Computed values

Formula	System	Method	Remark	Result
non-crystalline Ga2O3	Ga atom (bonded to 5 O; 3.09 Å from the defect) at interstitial H (charge -1; as H on metal; nearest metals Ga at 1.6 Å, Ga at 2.3 Å, Ga at 2.6 Å, Ga at 2.7 Å and Ga at 3.1 Å)	r2SCAN	such values missed their lab check; a learned potential made the glass; usually not the lowest form at this charge; includes a lasting rearrangement of the glass	⁷¹Ga quadrupolar coupling constant C_Q 14.1 MHz; EFG tensor asymmetry 0.77
OH-terminated monoclinic HfO2(-111) (2.3 terminal and 2.3 bridging OH nm⁻²)	reaction O-H* + Hf(NMe2)4 → O-Hf(NMe2)3* + HNMe2 (Hf(NMe2)4 = tetrakis(dimethylamido)hafnium), cell footprint 1.31 nm²	HSE06-D3(BJ)//r2SCAN+rVV10	not checked against measurements	ΔE_rxn (separated reactants → adsorbed products) -3.21 eV; reaction energy including product desorption, relative to the separated reactants -2.83 eV; byproduct desorption energy, E_des 0.38 eV
SiO2/Si(001) (model 4)	Si dangling bond (backed by three Si, a centre of the Pb family) (charge -1; 1.1 Å into the Si from the interface; nearest its centre are Si at 0.0 Å, Si at 2.3 Å and Si at 2.3 Å) in a stack	PBEsol on HSE06 geometries	atoms' shifts narrowly missed their lab check; one small model of the interface	defect-induced O 1s core-level binding-energy shift without final-state effects, for an individual atom 3.5 Å from the defect centre -0.37 eV; defect-induced O 1s core-level binding-energy shift without final-state effects, for an individual atom 3.6 Å from the defect centre -0.37 eV; defect-induced ΔE_B(Si 2p) (initial state, averaged over 2 atoms 3.7 Å from the defect center) -0.36 eV; defect-induced O 1s core-level binding-energy shift without final-state effects, for an individual atom 3.8 Å from the defect centre -0.34 eV; defect-induced ΔE_B(Si 2p) (initial state, averaged over 2 atoms 3.9 Å from the defect center) -0.35 eV; defect-induced O 1s core-level binding-energy shift without final-state effects, for an individual atom 4.0 Å from the defect centre -0.34 eV
the reaction SiCl3I* → SiCl3* + I* on Si-terminated PtSi(011) (axes b < a < c)	-	harmonic transition-state theory on RPBE//rev-vdW-DF2	-	log10 of the reverse rate constant in s⁻¹ at 300 °C, per site at unit coverages -5.0; log10 of the reaction probability per incident gas molecule at 300 °C -11.3